DFT results

- YLuO3 [R3c], -1.5% uniaxial deformation along [11-20]: PBE0 calculated lowest direct band-gap energy E_dir 6.883 eV
- matlockite-type BiOCl, +1% uniaxial deformation along [001]: HSE06@PBE calculated band gap 3.62 eV; vs experimental value: unstrained BiOCl (P4/nmm): band gap 3.2 eV (indirect)
- LiO4Cl [Cmcm]: DFT (PBE) (remark: doubtful: it includes the strain energy of another functional's geometry) formation energy per atom -0.50 eV/atom; vs experimental value: LiO4Cl (Pnma): formation enthalpy -0.658 eV/atom (298 K)
- CdSnAs2 [R-3m]: PBE+D3(BJ) longitudinal sound speed in the polycrystalline material 3.966 km s⁻¹, transverse wave speed cT in a polycrystalline solid 2.069 km s⁻¹, θD from elastic constants 242.9 K; vs experimental value: CdSnAs2 (I-42d): transverse speed of sound 2.06 km/s, Debye temperature 223 K (from elastic constants)
- LaBiS3 [P3m1]: DFT (PBE) second-order elastic constant C33 60.97 GPa, second-order elastic constant C44 25.15 GPa
- TaNbO5 [Pmc21], +1.2% biaxial strain in the (010) plane: DFT (PBEsol) (remark: without LO-TO splitting) highest Γ-point phonon frequency 995 cm-1
- Cd4PTe2Br [Pmm2]: DFT (PBEsol) V/N 31.8 Å³/atom
- WMo2 [P-3m1], +1% biaxial strain in the (0001) plane: DFT (r2SCAN) unit-cell parameter a 4.516 Å, c 2.714 Å, calculated density 13.01 g/cm³, average nearest-neighbor distance 2.714 Å, minimum distance from W to its nearest neighbors 2.714 Å, distance from tungsten to the furthest atom in its first coordination sphere 2.762 Å
- ordered Al0.5In0.5P0.5As0.5 [R3m], -0.8% isotropic strain within the (11-20) plane: DFT (r2SCAN) (remark: doubtful: it includes the strain energy of another functional's geometry) E_strain -1.686 meV per atom
- ordered BaZr0.5Ti0.5O3 [Fm-3m], +1% uniaxial deformation along [001]: PET-MAD-S 1.6 (machine-learned potential) V/N 13.8 Å³/atom
- TaMoMn4 [P6_3/mmc]: DFT (PBE) max. atomic spin moment ms 0.460 μ_B
- CdZnCl4 [P2/m]: PBE+D3(BJ) (remark: without LO-TO splitting) highest Γ-point phonon frequency 247 cm-1
- ordered GaSe0.75S0.25 [P3m1]: HSE06@PBE calculated lowest direct band-gap energy E_dir 1.869 eV
- ordered Sc0.25In0.5Ga0.25N [P3m1], +1.2% isotropic strain within the (0001) plane: WC reciprocal of the direction-averaged inverse hole effective mass 0.695 mₑ
- Pb2CGe [P-4m2]: LAK formation energy per atom 0.96 eV/atom
- AlBN2 [P-6m2]: rVV10 V/N 12.6 Å³/atom